First-principles data

| Crystal | Symmetry | Case | Functional | Result |
|---|---|---|---|---|
| Cd₃Mg₃Se₂Te₄ | Cm | - | HSE | mean nearest-neighbour (NN) distance of selenium for a coordination number of 4 2.641 Å |
| BiInAu₃Sb | Cmmm | 1 + 1 superlattice | HSE | DOS near E_F (about ±0.4 eV) 0.388 states/eV per atom |
| Cu₄AgCoTa₂ | Pmm2 | 1 + 1 superlattice | r²SCAN | DOS near E_F (about ±0.4 eV) 0.550 states/eV per atom |
| PtNbTa | Fmmm | - | HSE | computed electronic band gap 0.00 eV |